Calculated properties

## slab of Si(110) whose top-layer atoms are each capped with one H, etch step (*Si)Si(OH)3 + H2O(g) → *SiH + Si(OH)4(g) (H2O breaking the last Si-Si back bond; once the site has reacted with 2 H2O), supercell cross-section 1.25 nm²
r2SCAN+rVV10 results
remark: so low a frequency is only rough
lower bound on the transition state's imaginary frequency: 94 cm-1